We ran HSE06 on r2SCAN geometries on an O atom (bonded to 1 In, 1 Ga and 2 Zn; 3.03 Å from the defect) at an O vacancy (charge +2; the missing O was bonded to 1 In and 3 Zn; nearest metals Zn at 1.9 Å, Zn at 2.1 Å, In at 2.6 Å, Zn at 2.9 Å and Ga at 3.3 Å) in amorphous InGaZnO4 (cooled at 270 K/ps) (remark: such values missed their lab check; a learned potential made the glass; includes a lasting rearrangement of the glass) and found that its ¹⁷O quadrupolar coupling constant C_Q is -2.83 MHz. We ran optB88-vdW//r2SCAN+rVV10 on a full inhibitor layer of CF3COOH (bound by CF3COOH + OH* → C2O2F3* + H2O) on amorphous SiO2 with 4.1×10¹⁴ OH/cm² (1.45 nm² cell, 3.4 molecules per nm²) (remark: r2SCAN+rVV10 missed its lab check on layers' densities and losses; one patch of a glass that a learned potential made; the slab has a lower form) and found that its mean reaction energy per molecule is 0.04 eV and its ΔE_r of re-attaching the weakest-held molecule is 0.16 eV. When Sc-doped, O-deficient anatase TiO2 (2 Sc_Ti + 1 V_O in 16 f.u.) (lowest arrangement found, stress-free, space group Pm, the ideal anatase cell's axes a ≤ b, single domain at 0 K and fixed strain) is calculated with r2SCAN+rVV10 with PBEsol's Born charges and ε∞ (remark: this method missed its lab check), the average total (electronic + ionic) dielectric constant is 44.0, the static κ along the a axis is 53.7, the static relative permittivity along the b axis is 55.6 and the static dielectric tensor component ε_cc is 22.7. We ran r²SCAN on an O atom (bonded to 4 In at 2.08 to 2.40 Å) in am-In2O3 (defect-free, quenched sample 1) (remark: such values missed their lab check; a learned potential made the glass) and found that its ¹⁷O quadrupolar coupling constant C_Q is 4.03 MHz and its η (EFG) is 0.23. We ran HSE06 + Boltzmann transport with a constant mean free path on YPdTl [P-62m] (r2SCAN structure) (remark: the same calculation in r2SCAN missed its lab check; a component's sign depends on the scattering that is assumed; so anisotropic that a polycrystal's value can lie far from the mean) and found that its weak-field ordinary Hall coefficient at 295 K with the magnetic field along the a axis is -0.884 ×10⁻¹⁰ m³/C, its low-field ordinary R_H (295 K, H ∥ c) is 10.6 ×10⁻¹⁰ m³/C and its ordinary Hall effect (OHE) coefficient averaged over orientations at 295 K (weak field, negative for electrons) is 2.95 ×10⁻¹⁰ m³/C. We ran HSE06 (relaxed in HSE06) on F interstitial in amorphous In-Ga-Zn-O (In:Ga:Zn = 1:2:1) (at a site where it rests at charge -1 as a fluoride ion, with F bonded to Ga at 1.94 Å, Ga at 2.03 Å, Fermi level at the conduction band minimum, against ½F2) (remark: a learned potential made the glass; not checked against measurements; one site in one model) and found that its defect formation energy E^f[X^q] for q = -1 is -3.71 eV. When the reaction Ge2H6(g) → Ge2H5* + H* (dissociative adsorption) at two neighbouring atoms of a step's edge (bare Si and bare Si) on H-covered Si(001)-(2×1) with unrebonded SB step edges, apart from the reacting sites (4.73 nm² cell) is calculated with transition-state theory on HSE06-D3(BJ)//r2SCAN+rVV10 (remark: r2SCAN+rVV10 missed its lab check on barriers; a barrierless path may exist; a spin crossing wasn't calculated), the lg(k/s⁻¹), adsorbed state → TS, at 1000 °C is 12.1. When Pd_Al in α-aluminium oxide [R-3c] (charge +1, atom: Al with 6 O at 1.82 to 2.04 Å, 2.7 Å from the defect) is calculated with HSE06 ΔSCF on r2SCAN geometries (remark: such values missed their lab check, which had only other elements), the change in aluminum 2p binding energy from its perfect-crystal value is 0.72 eV. We ran HSE06 on r2SCAN geometries on an O atom (bonded to 2 In and 1 Ga; 2.91 Å from the defect) at interstitial H (charge -1; as a hydroxyl; nearest metals In at 2.4 Å, In at 2.5 Å, Ga at 2.9 Å, Ga at 2.9 Å and In at 3.1 Å) in amorphous InGaZnO_x (In/Ga/Zn molar ratio 4/2/3) (remark: such values missed their lab check; a learned potential made the glass; it may ionize in a larger cell; metals trap two of the electrons, and in HSE06 such forms are almost never as stable as charge +1; includes a lasting rearrangement of the glass) and found that its ¹⁷O quadrupolar coupling constant C_Q is 5.48 MHz. When an In atom (bonded to 5 O; to 6 O without the defect; 2.83 Å from the defect) at an O vacancy (charge 0; the missing O was bonded to 3 In and 1 Ga; nearest metals Ga at 1.5 Å, In at 1.8 Å, In at 2.3 Å, In at 2.8 Å and In at 3.8 Å) in amorphous InGaZnO_x (In/Ga/Zn molar ratio 4/1/1) is calculated with LAK on r2SCAN geometries (remark: such values missed their lab check, which had only other elements; a learned potential made the glass), the ¹¹⁵In NMR quadrupolar coupling parameter C_Q is 152 MHz. We ran B2GP-PLYP-D3(BJ)//ωB97X-D3(BJ) on the gas-phase dissociative electron attachment e⁻ + dmp → (CH3)2NCH2CH2⁻ + CH2 (parent molecule: 3-dimethylaminopropyl radical) (remark: not checked against measurements) and found that its thermochemical threshold at 0 K is 4.00 eV. We ran ωB97M-V//ωB97X-D3(BJ) on the reaction SiH2BrI(g) → SiH2I(g) + Br(g) (remark: not checked against measurements) and found that its bond dissociation energy (BDE) at 0 K is 3.84 eV.